First-principles data

| formula | symmetry | method | VB1–VB2 splitting [eV] |
|---|---|---|---|
| Na3PaO4 | Cmmm | r2SCAN meta-GGA | 0.67 |
| BiSb3Te6 | R3m | r2SCAN+rVV10 | 0.32 |